Computed values

Task: estimate the PET-OMAD-S (machine-learned potential) result for Pb2Hg3Zn3S8 (space group P3m1).
Answer: formation energy -0.41 eV/atom

Q: What does r2SCAN meta-GGA give for cubic NaBaZrBiO6 (space group F-43m, No. 216) (remark: doubtful: it includes the strain energy of another functional's geometry)?
A: The formation energy is -2.44 eV/atom.

Task: estimate the DFT-LDA result for rhombohedral CoNi3Si4 (space group R3, No. 146) (remark: doubtful: it includes the strain energy of another functional's geometry).
Answer: formation energy -0.55 eV/atom

Q: What does DFT (PBE) give for orthorhombic Sn2LaTaO6 (space group Pmm2, No. 25) (remark: doubtful: it includes the strain energy of another functional's geometry)?
A: The formation energy is -2.24 eV/atom.

Q: What does MACE-MPA-0 (machine-learned potential) give for monoclinic CdSnO2 (space group P21/m, No. 11) (remark: doubtful: it includes the strain energy of another functional's geometry)?
A: The formation energy is -1.23 eV/atom.

Task: estimate the LAK result for rhombohedral ScTiO3 (space group R3m, No. 160) (remark: doubtful: it includes the strain energy of another functional's geometry).
Answer: formation energy -3.13 eV/atom

Q: What does MACE-MPA-0 (machine-learned potential) give for rhombohedral InGaPAs (space group R3m, No. 160)?
A: The formation energy is -0.25 eV/atom.

Q: What does SevenNet-0 (machine-learned potential) give for cubic Sr2HfSnO6 (space group Fm-3m, No. 225)?
A: The formation energy is -2.83 eV/atom.

Task: estimate the DFT (PBEsol) result for AlIn3SbN3 (space group R3m).
Answer: formation energy 0.05 eV/atom

Task: estimate the r2SCAN meta-GGA result for delta-LiV2O5 (space group Cmcm) (remark: doubtful: it includes the strain energy of another functional's geometry).
Answer: formation energy -2.51 eV/atom

Q: What does DFT (PBEsol) give for tetragonal LaTiAl2O6 (space group P4/mmm, No. 123) (remark: doubtful: it includes the strain energy of another functional's geometry)?
A: The formation energy is -2.89 eV/atom.

Q: What does PET-OMAD-S (machine-learned potential) give for A15 Nb3In?
A: The formation energy is -0.01 eV/atom.

Q: What does DFT (PBEsol) give for Cd3STe2 (space group P3m1)?
A: The formation energy is -0.43 eV/atom.

Q: What does DFT (PBE) give for hexagonal Mn3Cu3Sn2 (space group P-6m2, No. 187)?
A: The formation energy is 0.12 eV/atom.

Q: What does DFT (PBEsol) give for orthorhombic Ta3Hf5Si8 (space group Pmm2, No. 25) (remark: doubtful: it includes the strain energy of another functional's geometry)?
A: The formation energy is -0.42 eV/atom.

Task: estimate the rSCAN result for tetragonal RuNiZnSn (space group P4mm, No. 99) (remark: doubtful: it includes the strain energy of another functional's geometry).
Answer: formation energy -0.07 eV/atom